Simulation summary

When BL V₂Te₃ is calculated with r2SCAN+rVV10, the normal interface stiffness (Knn) is 48.2 GPa/nm, the shear-mode force constant per unit area is 13.1 GPa/nm and the interlayer distance between facing atomic planes is 2.762 Å.
We ran r2SCAN+rVV10 on BL RhBr₃ (remark: this method failed a lab check: normal stiffness) and found that its normal interface stiffness (Knn) is 48.8 GPa/nm.
When BL CaB₂Se₆ is calculated with r2SCAN+rVV10, the normal interface stiffness (Knn) is 106.0 GPa/nm, the shear-mode force constant per unit area is 14.7 GPa/nm and the interlayer distance between facing atomic planes is 2.061 Å.
When bilayer TaOsTe4 is calculated with r2SCAN+rVV10, the normal interface stiffness (Knn) is 43.4 GPa/nm, the shear-mode force constant per unit area is 22.2 GPa/nm and the interlayer distance between facing atomic planes is 2.673 Å.
When BL ThNBr is calculated with r2SCAN+rVV10 (remark: this method failed a lab check: normal stiffness), the normal interface stiffness (Knn) is 41.2 GPa/nm.
When BL InGeTe₃ is calculated with r2SCAN+rVV10, the normal interface stiffness (Knn) is 39.0 GPa/nm, the shear-mode force constant per unit area is 12.2 GPa/nm and the interlayer distance between facing atomic planes is 3.425 Å.
When bilayer TiTeSe is calculated with r2SCAN+rVV10, the normal interface stiffness (Knn) is 59.1 GPa/nm, the shear-mode force constant per unit area is 19.4 GPa/nm and the interlayer distance between facing atomic planes is 3.234 Å.
We ran r2SCAN+rVV10 on BL AgC₂S₂O₆F₆ (remark: this method failed a lab check: normal stiffness) and found that its normal interface stiffness (Knn) is 49.3 GPa/nm.
We ran r2SCAN+rVV10 on bilayer CaPS3 and found that its normal interface stiffness (Knn) is 42.0 GPa/nm, its shear-mode force constant per unit area is 9.4 GPa/nm and its interlayer distance between facing atomic planes is 3.219 Å.
We ran r2SCAN+rVV10 on bilayer GeBi2Se4 and found that its normal interface stiffness (Knn) is 36.9 GPa/nm, its shear-mode force constant per unit area is 9.8 GPa/nm and its interlayer distance between facing atomic planes is 2.832 Å.
When BL NbS₂Cl₂ is calculated with r2SCAN+rVV10, the normal interface stiffness (Knn) is 46.8 GPa/nm, the shear-mode force constant per unit area is 11.8 GPa/nm and the interlayer distance between facing atomic planes is 2.189 Å.
When BL TaNi₂Se₃ is calculated with r2SCAN+rVV10, the normal interface stiffness (Knn) is 64.9 GPa/nm, the shear-mode force constant per unit area is 13.9 GPa/nm and the interlayer distance between facing atomic planes is 2.839 Å.
We ran r2SCAN+rVV10 on BL NbSe₂Br₂ and found that its normal interface stiffness (Knn) is 42.3 GPa/nm, its shear-mode force constant per unit area is 11.7 GPa/nm and its interlayer distance between facing atomic planes is 2.332 Å.
We ran r2SCAN+rVV10 on BL LuOBr (remark: this method failed a lab check: normal stiffness) and found that its normal interface stiffness (Knn) is 39.7 GPa/nm.
When BL GePSe is calculated with r2SCAN+rVV10, the normal interface stiffness (Knn) is 42.4 GPa/nm, the shear-mode force constant per unit area is 19.6 GPa/nm and the interlayer distance between facing atomic planes is 2.577 Å.
We ran r2SCAN+rVV10 on BL Nb₃IrSe₈ and found that its normal interface stiffness (Knn) is 59.1 GPa/nm, its shear-mode force constant per unit area is 20.9 GPa/nm and its interlayer distance between facing atomic planes is 2.732 Å.
When BL ZrTiS₄ is calculated with r2SCAN+rVV10, the normal interface stiffness (Knn) is 65.8 GPa/nm, the shear-mode force constant per unit area is 18.7 GPa/nm and the interlayer distance between facing atomic planes is 2.919 Å.
We ran r2SCAN+rVV10 on bilayer La2I5 (remark: this method failed a lab check: normal stiffness) and found that its normal interface stiffness (Knn) is 36.1 GPa/nm.
We ran r2SCAN+rVV10 on BL TaSe₂I₂ and found that its normal interface stiffness (Knn) is 36.1 GPa/nm, its shear-mode force constant per unit area is 8.4 GPa/nm and its interlayer distance between facing atomic planes is 2.632 Å.
When bilayer Bi2Se3 is calculated with r2SCAN+rVV10, the normal interface stiffness (Knn) is 39.1 GPa/nm, the shear-mode force constant per unit area is 17.7 GPa/nm and the interlayer distance between facing atomic planes is 2.809 Å.
We ran r2SCAN+rVV10 on BL KC₃H₃O₃ (remark: this method failed a lab check: normal stiffness) and found that its normal interface stiffness (Knn) is 30.6 GPa/nm.
When BL HfZrSe₄ is calculated with r2SCAN+rVV10, the normal interface stiffness (Knn) is 58.8 GPa/nm, the shear-mode force constant per unit area is 17.2 GPa/nm and the interlayer distance between facing atomic planes is 3.079 Å.
We ran r2SCAN+rVV10 on BL La₂TeI₂ (remark: this method failed a lab check: normal stiffness) and found that its normal interface stiffness (Knn) is 28.5 GPa/nm.
When BL CrPSe₄ is calculated with r2SCAN+rVV10, the normal interface stiffness (Knn) is 47.0 GPa/nm, the shear-mode force constant per unit area is 17.4 GPa/nm and the interlayer distance between facing atomic planes is 2.557 Å.